Calculated properties

monoclinic V6C5 (C2/m) / r²SCAN / theoretical density 5.70 g/cm³ / energy relative to competing phases -22 meV per atom / E_coh per atom 6.67 eV per atom / Fermi-level density of states 0.56 per eV per atom
ilmenite-type CaSnO3 / optB86b-vdW / theoretical density 5.10 g/cm³ / energy relative to competing phases 7 meV per atom; vs experiment: CaSnO3 (perovskite type, Pnma): density 5.572 g/cm³ (X-ray cell volume)
ZrTa2N (P4/nmm) / r²SCAN / theoretical density 12.61 g/cm³ / energy relative to competing phases 36 meV per atom / E_coh per atom 7.51 eV per atom / Fermi-level density of states 0.62 per eV per atom
Li3V5O10 (P-1) / r²SCAN+U / theoretical density 3.99 g/cm³ / energy relative to competing phases 57 meV per atom
BaPd2In2 (P21/m) / r²SCAN+rVV10 / theoretical density 7.90 g/cm³ / energy relative to competing phases 22 meV per atom / E_coh per atom 3.94 eV per atom / Fermi-level density of states 0.58 per eV per atom
PbCu2O2 (C2/c) / r²SCAN+rVV10 / theoretical density 8.31 g/cm³ / energy relative to competing phases 20 meV per atom / E_coh per atom 4.22 eV per atom
Ag2TeI4 (I4/m) / r²SCAN+rVV10 / theoretical density 5.77 g/cm³ / energy relative to competing phases 22 meV per atom / E_coh per atom 2.27 eV per atom
GaAl2P3 (Cc) / r²SCAN+rVV10 / theoretical density 2.95 g/cm³ / energy relative to competing phases 3 meV per atom / E_coh per atom 4.18 eV per atom
SmCo2B2 (I4/mmm) / r²SCAN+rVV10 / theoretical density 7.93 g/cm³ / energy relative to competing phases -48 meV per atom / Fermi-level density of states 0.32 per eV per atom
spinel Ni2GeO4 / r²SCAN / theoretical density 6.07 g/cm³ / energy relative to competing phases -47 meV per atom / E_coh per atom 5.01 eV per atom
AuCd2 (P6_3/mmc) / r²SCAN / theoretical density 11.85 g/cm³ / E_coh per atom 2.01 eV per atom / Fermi-level density of states 0.236 per eV per atom
CaFeOSe (Pnma) / r²SCAN / theoretical density 4.22 g/cm³ / energy relative to competing phases 45 meV per atom / E_coh per atom 4.86 eV per atom
ZnSiAsP (Cc) / r²SCAN / theoretical density 4.12 g/cm³ / energy relative to competing phases 4 meV per atom
inverse trirutile Cr2WO6 (P4_2/mnm) / r²SCAN / theoretical density 6.85 g/cm³ / energy relative to competing phases -14 meV per atom / E_coh per atom 5.95 eV per atom; vs experiment: density 6680 kg/m³, or 6.68 g/cm³
LaCu3Al2 (Cmmm) / r²SCAN / theoretical density 6.30 g/cm³ / energy relative to competing phases -6 meV per atom / E_coh per atom 4.20 eV per atom / Fermi-level density of states 0.42 per eV per atom
GaVO4 (I-4) / r²SCAN+rVV10 / theoretical density 2.84 g/cm³ / energy relative to competing phases 89 meV per atom / E_coh per atom 5.48 eV per atom
Mo2SbAs3O12 (Pm) / r²SCAN / theoretical density 4.81 g/cm³ / energy relative to competing phases 27 meV per atom / E_coh per atom 4.77 eV per atom
ScRu4Ga3 (Pmmm) / r²SCAN / theoretical density 9.65 g/cm³ / energy relative to competing phases 25 meV per atom / E_coh per atom 5.14 eV per atom / Fermi-level density of states 0.60 per eV per atom
alumotantite (AlTaO4) / r²SCAN+rVV10 / theoretical density 7.56 g/cm³ / energy relative to competing phases -34 meV per atom / E_coh per atom 7.18 eV per atom; vs experiment: density 7.47 g/cm³ (alumotantite)
AgZnGaTe3 (C222_1) / r²SCAN / theoretical density 5.78 g/cm³ / energy relative to competing phases 9 meV per atom / E_coh per atom 2.74 eV per atom
Y6WO12 (R-3) / r²SCAN / theoretical density 5.89 g/cm³ / energy relative to competing phases -9 meV per atom / E_coh per atom 7.14 eV per atom; vs experiment: Y6WO12 (Fm-3m): density 6000 kg/m³
PrZnSbO (P4/nmm) / r²SCAN / theoretical density 6.75 g/cm³ / energy relative to competing phases -56 meV per atom
Ba5Al9 (R-3m) / r²SCAN / theoretical density 3.94 g/cm³ / energy relative to competing phases 21 meV per atom / E_coh per atom 3.31 eV per atom / Fermi-level density of states 0.35 per eV per atom
Ca3BiO (Pm-3m) / r²SCAN+rVV10 / theoretical density 5.11 g/cm³ / energy relative to competing phases 143 meV per atom / E_coh per atom 4.15 eV per atom / Fermi-level density of states 0.54 per eV per atom
Y2Ni2Sn (Immm) / r²SCAN / theoretical density 6.93 g/cm³ / energy relative to competing phases 19 meV per atom / E_coh per atom 4.75 eV per atom / Fermi-level density of states 0.67 per eV per atom
KLiS (P6_3/mmc) / r²SCAN+rVV10 / theoretical density 1.93 g/cm³ / energy relative to competing phases 55 meV per atom / E_coh per atom 3.26 eV per atom
TeF6 (Pnma) / r²SCAN+rVV10 / theoretical density 4.17 g/cm³ / energy relative to competing phases -575 meV per atom / E_coh per atom 3.34 eV per atom; vs experiment: TeF6 (phase not stated): density 4.006 g/cm³ (82 K)
cation-ordered wurtzite Zn3WN4 / r²SCAN / theoretical density 7.43 g/cm³ / energy relative to competing phases -188 meV per atom / E_coh per atom 4.36 eV per atom
Sr2Au5Zn5 (Pmmm) / r²SCAN / theoretical density 10.43 g/cm³ / energy relative to competing phases 39 meV per atom / E_coh per atom 2.82 eV per atom / Fermi-level density of states 0.35 per eV per atom
LaCrAsO6 (Cc) / r²SCAN+U / theoretical density 5.40 g/cm³ / energy relative to competing phases 80 meV per atom
Sc2MgHf (P4/mmm) / r²SCAN / theoretical density 5.20 g/cm³ / energy relative to competing phases 7 meV per atom / E_coh per atom 4.06 eV per atom / Fermi-level density of states 0.87 per eV per atom
LiSnP (P6_3mc) / r²SCAN+rVV10 / theoretical density 3.93 g/cm³ / energy relative to competing phases 53 meV per atom / E_coh per atom 3.24 eV per atom